{"formula": "cubic Cu", "sg": "Fm-3m, no. 225", "case": "cleavage through a sheet of Bi on Cu sites in the (111) plane, 1 Bi per 3 primitive in-plane unit cells (planar density 6.03 × 10¹⁴ cm⁻²), electrically neutral cell, fracture plane between layers initially 2.06 Å apart", "xc": "r2SCAN+rVV10 on r2SCAN geometries", "remark": "not checked against measurements; the guests by themselves already part the crystal", "change in the rigid work of separation per Bi atom (from the pure crystal's) [eV]": -2.33, "peak traction (in rigid separation, estimated at r2SCAN's peak opening) [GPa]": 7.69, "relative change in the peak traction (from the pure crystal's, estimated at r2SCAN's peak opening) [%]": -68.0}